With DFT (r2SCAN), we obtain for BaLa2Pt in R-3m a unit-cell edge length a of 4.313 Å, a cell parameter along the c axis of 31.23 Å, a D_calc of 6.042 g/cm3, a mean nearest-neighbour distance of 3.280 Å and a shortest interatomic distance of 2.936 Å. With DFT (r2SCAN), we obtain for a (010)-oriented PbGe2F6 surface in C2/m (6.9 Å thick layer) (remark: doubtful: the cells may differ in a second way, such as a distortion that only some of them made, so their differences needn't come from the stated change) an IP of 7.19 eV. Calculations on a (110) film of NbRh2Al (about 8 Å thick, with Sn for the outermost Al) with BEEF-vdW yield a density of states N(E) averaged over approximately E_F ± 0.2 eV of 0.758 states/eV per atom. Calculations on a sheet of InGaSe2 in C2/m (1 layer) with HSE12 yield a calculated minimum direct energy gap of 2.903 eV. Calculations on Si8CGe7 in Cm with hybrid DFT (HSE06) yield a density of states N(E) averaged over approximately E_F ± 0.4 eV of 0.028 states/eV per atom. Calculations on epsilon-Ti2N in P42/mnm with r2SCAN+D3(BJ)-ATM yield a density of states N(E) averaged over approximately E_F ± 0.4 eV of 0.463 states/eV per atom. Calculations on Sr4Ca2Pt3Li3 in P1 with PET-OMat-S (machine-learned potential) yield a bulk modulus B_0 of 20 GPa. Calculations on CrF5 in Pbcm with PBEsol+DMFT yield a max. long-lived d moment (PM state) of 1.012 μ_B and a maximum instantaneous local moment of a d shell of 1.684 μ_B. Calculations on a neutral In vacancy (site 6 of 7) in In7NP3As3 in Imm2 (28-atom cell, from the pure elements) with DFT (r2SCAN) (remark: doubtful: the cell isn't fully relaxed) yield a ΔE_f of 4.11 eV. Calculations on a neutral Vac_Ru center in WRu3Ge4 in R3 (32 atoms per supercell) with DFT-PBEsol yield a density of states N(E) averaged over approximately E_F ± 0.4 eV of 0.599 states/eV per atom. With AM05, we obtain for a (100)-oriented NbSn2 surface in I4/mmm (9.1 Å thick layer) a density of states N(E) averaged over approximately E_F ± 0.2 eV of 0.831 states/eV per atom. With BLYP, we obtain for a (001)-oriented film of MgScPt (thickness ≈ 8 Å, indices referred to the ordered cell, Ti substituted for the outermost Sc) an E_vac − E_F of 3.65 eV. With rev-vdW-DF2, we obtain for N2SI2 in P21/c (remark: doubtful) a harmonic average of the effective mass of holes over crystal directions of 1.110 m₀. With optB88-vdW, we obtain for Hf2NbSe2Te4 in P3m1 a density of states N(E) averaged over approximately E_F ± 0.4 eV of 0.373 states/eV per atom. With DFT (r2SCAN), we obtain for a neutral Vac_Sb center in SrCu2SnSb2 in P-3m1 (24 atoms per supercell) a mean radial displacement of the defect's first coordination shell (positive outward) of 0.129 Å and a maximum host-atom displacement of 1.009 Å. Calculations on a 2D sheet of HfSe5 in Cmcm (thickness 1 layer) with rev-vdW-DF2 (remark: doubtful) yield an E_vac − E_F of 5.18 eV. With r2SCAN+D3(BJ)+SOC, we obtain for Ti8Ir2Ga in C2/m a calculated E_gap of 0.00 eV. With hybrid DFT (HSE06), we obtain for La2Ni2Au in Cmmm a density of states N(E) averaged over approximately E_F ± 0.4 eV of 0.547 states/eV per atom, a G_H of 22.60 GPa, a VRH Young's modulus of 61.71 GPa and a Poisson's ratio (Hill) of 0.365. With DFT-PBEsol, we obtain for a Ga_Si center (site 2 of 2) in Co6Hf2ZrSi6 in Fmmm (1 in every 18 substituted) a density of states N(E) averaged over approximately E_F ± 0.4 eV of 0.565 states/eV per atom. With vdW-DF3-opt2, we obtain for NiAgCu2 in R-3m a calculated E_gap of 0.00 eV. Calculations on a H_O center in tetragonal SrMoO4 (doped with 6.25% hydrogen) with HISS (remark: doubtful) yield a calculated widest DOS gap near the Fermi level E_F of 3.166 eV. With SevenNet-l3i5 (machine-learned potential), we obtain for OsTlO3 in R-3 a bulk modulus B_0 of 32 GPa. With HSE06+D3(BJ), we obtain for ScIn2Se4 in R-3m a calculated E_gap of 0.00 eV. With TM, we obtain for Zr13Re2Te12 in I4 (middle pair) (remark: doubtful: it includes the strain energy of another functional's geometry) a pair interaction energy (negative = attractive) of -0.097 eV. Calculations on a (0001)-oriented Rh2NiAl4 surface in R-3m (20.0 Å thick layer) with TASK yield a density of states N(E) averaged over approximately E_F ± 0.2 eV of 0.272 states/eV per atom. With HISS, we obtain for a (100)-oriented Tl2HgGeTe4 surface in I-42m (12.5 Å thick layer) an electron affinity χ of 4.47 eV. Calculations on the (100) surface of Cd2Zn3S4Se in I-4m2 (7.9 Å film) with N12 yield a calculated E_gap of 2.08 eV. Calculations on δ-SrSiO3 with DFT (LDA) (remark: doubtful: it includes the strain energy of another functional's geometry) yield an E_f of -3.37 eV atom⁻¹. When SrSiO3 (C2/c) is measured, the formation enthalpy is -1633.9 kJ/mol (298 K). Calculations on a Zn_Cu center (4-fold site) in La2Cu3AuAs4 in C222 (1 in every 9 substituted) with DFT (r2SCAN) yield a density of states N(E) averaged over approximately E_F ± 0.4 eV of 0.239 states/eV per atom. With HISS, we obtain for NbRuCo4 in F-43m (remark: doubtful: the cells may be in different spin or electronic states, so their differences needn't come from the stated change) a density of states N(E) averaged over approximately E_F ± 0.4 eV of 0.561 states/eV per atom, a spin polarisation in the vicinity of the Fermi level of -32.29 % and a highest spin moment of any atom of 1.972 μ_B. Calculations on an In_Si center in epsilon-FeSi in P213 (1 in every 16 substituted) with DFT-PBEsol yield a unit-cell edge length a of 4.444 Å, a mean dopant-site bond length (CN = 13) of 2.628 Å and a volumetric strain based on volume per atom of 2.822 %. With DFT-PBEsol, we obtain for a Co_Pd center (site 1 of 4) in Pd13Al9 in P-3m1 (1 in every 26 substituted) a ΔE_sub of 1.50 eV.